Simulation summary

SnWO5 (Cc) by GGA-PBEsol -> Debye temperature derived from elastic moduli 387.3 K
Sn3Ge8C (Pm) by PET-OMat-S (machine-learned potential) -> Debye temperature derived from elastic moduli 276.5 K
Mg4Zn3O7 (R3m) by MACE-MPA-0 (machine-learned potential) -> Debye temperature derived from elastic moduli 633.5 K
CdMnO2 (C2/m, no. 12) by GGA-PBE -> Debye temperature derived from elastic moduli 358.3 K
silicon carbide (I2_12_12_1, no. 24) by r²SCAN -> Debye temperature derived from elastic moduli 1002 K; vs experimental value: SiC (3C, F-43m): Debye temperature 1200 K (quoted as acoustic-phonon Debye temperature, approximate)
SiGe (P-3m1, no. 164) by GFN1-xTB (tight binding) -> Debye temperature derived from elastic moduli 374.1 K
Ba2SrSO6 (Fm-3m, no. 225) by GGA-PBEsol -> Debye temperature derived from elastic moduli 455.0 K
B2 WMo (Pm-3m) by EAM (force field) -> Debye temperature derived from elastic moduli 405.5 K
InGa3AlP5 (Imm2) by SevenNet-0 (machine-learned potential) -> Debye temperature derived from elastic moduli 329.3 K
Al4PAs3 (Cm) by SevenNet-0 (machine-learned potential) -> Debye temperature derived from elastic moduli 389.5 K
Nb2Mo4IrPt (Pm) by DFT-LDA -> Debye temperature derived from elastic moduli 378.5 K
InLiS (P4/mmm) by GGA-PBE -> Debye temperature derived from elastic moduli 252.3 K
Al2PAs (P3m1, no. 156) by r²SCAN -> Debye temperature derived from elastic moduli 464.3 K
MgHgSeTe (Pmm2) by PBEsol+D3 -> Debye temperature derived from elastic moduli 148.5 K
greenockite (cadmium sulfide) by GGA-PBEsol -> Debye temperature derived from elastic moduli 218.7 K; vs experimental value: Debye temperature 219 K (wurtzite, 0 K)
B1 indium nitride by GFN1-xTB (tight binding) -> Debye temperature derived from elastic moduli 423.2 K; vs experimental value: InN (P63mc): Debye temperature 660 K (298 K)
CoCuAl (F-43m, no. 216) by GGA-PBEsol -> Debye temperature derived from elastic moduli 196.2 K
lanthanum niobate (P2/c, no. 13), cell parameters taken from YNbO4 by GGA-PBEsol -> Debye temperature derived from elastic moduli 471.8 K
Al3Mn (Pm-3m, no. 221) by GGA-PBEsol -> Debye temperature derived from elastic moduli 568.7 K
MgScSe2I (I-4m2, no. 119) by GGA-PBEsol -> Debye temperature derived from elastic moduli 192.5 K
AlB2-type tungsten diboride by BLYP -> Debye temperature derived from elastic moduli 516.0 K
CaNaO2 (P4/mmm, no. 123) by GGA-PBEsol -> Debye temperature derived from elastic moduli 481.1 K
In2GaAlN4 (P-42m, no. 111) by GGA-PBE -> Debye temperature derived from elastic moduli 497.4 K
Sr2HfTiO6 (Amm2, no. 38), Amm2 starting geometry by GGA-PBEsol -> Debye temperature derived from elastic moduli 481.9 K
InAuSb2 (R3m, no. 160) by GGA-PBE -> Debye temperature derived from elastic moduli 75.54 K
LiInTe2 (I-42d), on the lattice of LiGaTe2 by GGA-PBEsol -> Debye temperature derived from elastic moduli 139.0 K
NiMo (P4/mmm, no. 123) by GGA-PBE -> Debye temperature derived from elastic moduli 430.5 K
YSc2AlN4 (P2/m, no. 10) by GGA-PBEsol -> Debye temperature derived from elastic moduli 786.6 K
wurtzite indium arsenide (P6_3mc, no. 186) by revPBE (remark: doubtful) -> Debye temperature derived from elastic moduli 227.8 K; vs experimental value: InAs (sphalerite, F-43m): Debye temperature 249 K (0 K)
InBPAs (R3m, no. 160) by r²SCAN -> Debye temperature derived from elastic moduli 391.8 K
PtAu (R-3m, no. 166) by GGA-PBE -> Debye temperature derived from elastic moduli 200.3 K
ScInAlN3 (P-3m1, no. 164), P-3m1 site ordering, fraction of unlike pairs = 17% by PET-OMAD-S (machine-learned potential) -> Debye temperature derived from elastic moduli 701.1 K